- amorphous InGaZnO4 of low density (5.53 g/cm³), Zn atom (bonded to 3 O; 3.21 Å from the defect) at an O vacancy (charge +2; the missing O was bonded to 2 In and 1 Zn; nearest metals Zn at 2.8 Å, In at 2.9 Å, Zn at 3.2 Å, In at 3.3 Å and Ga at 3.6 Å): r2SCAN meta-GGA (remark: such values missed their lab check; a learned potential made the glass) ⁶⁷Zn quadrupolar coupling constant C_Q 47.1 MHz, asymmetry parameter η of the electric field gradient tensor 0.70